{"compound": "Hf8Se18Th", "space_group": "R-3m", "method": "r2SCAN+rVV10", "compression modulus [GPa]": 34}
{"compound": "Ag3S3Sb", "space_group": "P21/c", "method": "r2SCAN+rVV10", "compression modulus [GPa]": 39}